{"compound": "Li3Ca3Bi2Sb", "space_group": "P-62m", "method": "r2SCAN+rVV10", "nearest neighbours (Li–Sb) [Å]": 2.91, "nearest neighbours (Li–Bi) [Å]": 3.00, "nearest neighbours (Ca–Sb) [Å]": 3.21}